| Compound | Space group | System | Method | Remark | Result | lab value |
|---|---|---|---|---|---|---|
| GaCrMo$_2$O$_8$ | No. 8 | - | r²SCAN+U | - | largest atomic magnetic moment 2.36 μ_B; saturation magnetisation μ_0M_s 0.00 T; energy of the lowest non-ferromagnetic order relative to the ferromagnetic state -17 meV per magnetic atom | - |
| Dy$_{15}$H$_4$O$_{15}$F$_{11}$ | No. 8 | - | hybrid DFT (HSE06) | 4f levels left out | computed SOC-corrected band gap 5.57 eV | - |
| Rh$_4$GaGeAs$_2$ | No. 6 | (011)-oriented surface | RPBE | - | energy of adsorption of CO (GGA-RPBE) -0.97 eV | - |
| CsSbSe$_2$ | No. 14 | - | DFT (r2SCAN) | - | crystal density 4.64 g cm⁻³; E$_{hull}$ (compound itself excluded from the hull) -18 meV atom⁻¹; atomisation energy per atom 2.92 eV atom⁻¹ | density = 4.92 g/cm³ (direct density measurement) |
| Bi(SO$_3$)F | No. 11 | - | r²SCAN+rVV10 | - | average volume per atom 16.4 Å³/atom | - |
| Zr16AsO31 | P1 | - | DFT (r2SCAN) | - | average volume per atom 12.2 Å³/atom | - |
| Rh | No. 189 | - | DFT (r2SCAN) | - | computed band gap E$_g$ 0.00 eV | Rh (phase not stated): band gap = 0 eV (a metal, no gap) |
| RbNiO2 | C2/m | - | r²SCAN+U | the magnetic order is undecided | magnetic moment 0.25 μ_B/atom | - |
| Zr2VAl3 | P4/mmm | (103) surface | DFT (r2SCAN) | - | WF 4.28 eV | - |
| K4ZnAs2 | R-3m | - | r²SCAN+rVV10 | - | formation enthalpy -0.57 eV atom⁻¹ | - |
| Y$_6$AlGe$_2$S$_{14}$ | No. 143 | - | DFT (r2SCAN) | - | computed band gap E$_g$ 1.43 eV | - |
| Ce5Sn4 | P63/mcm | - | DFT (r2SCAN) | - | formation enthalpy -0.76 eV atom⁻¹ | - |
| In2SbTe | P4/mmm | (210) surface | r²SCAN+rVV10 | - | specific surface energy 0.53 J m-2 | - |
| Fe9Sn5 | P-6m2 | - | DFT (r2SCAN) | - | largest atomic magnetic moment 2.69 μ_B; saturation magnetisation μ_0M_s 1.18 T; spin polarization ratio at the Fermi energy (absolute value) 9 %; energy of the lowest non-ferromagnetic order relative to the ferromagnetic state 11 meV per magnetic atom | - |
| W$_8$Fe$_2$Al | No. 129 | - | DFT (r2SCAN) | - | average volume per atom 15.0 Å³/atom | - |
| Sr$_{16}$AcBi$_8$Sc$_7$O$_{48}$ | No. 2 | - | DFT (r2SCAN) | - | formation enthalpy -2.65 eV atom⁻¹ | - |
| Ba$_4$Nb$_6$O$_{19}$ | No. 197 | - | hybrid DFT (HSE06) | - | computed minimum direct band gap 2.82 eV; computed SOC-corrected band gap 2.80 eV; crystal density 5.29 g cm⁻³; E$_{hull}$ (compound itself excluded from the hull) 49 meV atom⁻¹ | - |
| AgAlBr$_4$ | No. 82 | - | r²SCAN+rVV10 | - | bulk modulus B 13 GPa | - |
| TlAgCd$_2$Se$_4$ | No. 121 | neutral Vac$_{Tl}$ defect | DFT (r2SCAN) | - | net moment change per monovacancy (ΔM$_{vac}$) 0.00 μ_B | - |
| CsLaTa$_2$O$_7$ | No. 26 | - | DFT (r2SCAN) | - | average surface energy γ$_{avg}$ of the Wulff particle 0.53 J m-2; proportion of the equilibrium particle surface occupied by the dominant facet type 62 %; Wulff shape elongation 1 | - |
| fcc Fe | - | H$_{i}$ defect | DFT (r2SCAN) | in a cell of 8 atoms | binding energy of a single interstitial H atom -0.08 eV; relaxation volume of one H interstitial 1.4 Å3 | - |
| Ti8Pt8GaGe4Si3 | I-4m2 | - | DFT (r2SCAN) | - | modulus of rigidity 58 GPa; Young modulus 157 GPa | - |
| Sc2GaTe | I41/amd | (001) surface | the study of adsorption in HSE06 (starting from r²SCAN's structures) | - | O adsorption energy (HSE06) 0.56 eV | - |
| CaBi$_2$O$_4$ | No. 139 | - | hybrid DFT (HSE06) | - | computed band gap E$_g$ 1.57 eV | - |
| Ni$_2$Pd | No. 227 | elements: metals | DFT (r2SCAN) | - | minimum swap energy ΔE$_{swap}$ over pairs of unlike atoms 0.64 eV | - |
| ScNiC$_2$ | No. 38 | - | DFT (r2SCAN) | - | magnetic moment 0.00 μ_B/atom | - |
| Ir5Ge3 | Pbam | (100) surface | DFT (r2SCAN) | - | WF 4.71 eV | - |
| CsPrO$_2$ | No. 194 | - | DFT (r2SCAN) | - | bulk modulus B 74 GPa | - |
| RbBaZrNbO6 | F-43m | - | DFT (LDA) | - | crystal density 6.17 g cm⁻³; E$_{hull}$ (compound itself excluded from the hull) -1 meV atom⁻¹ | - |
| Ba$_2$Gd$_7$Sb$_5$Te$_4$ | No. 139 | (001)-oriented surface | DFT (r2SCAN) | - | specific surface energy 0.27 J m-2 | - |
| Y2Sc2O4(OH)2Se | R-3m | (0001) surface | r²SCAN+rVV10 | - | VBM depth below vacuum (semi-local functional) 1.48 eV; EA (semi-local DFT) -0.34 eV | - |
| Hf3AlBiN2 | P2/m | - | DFT (r2SCAN) | - | average volume per atom 16.2 Å³/atom | - |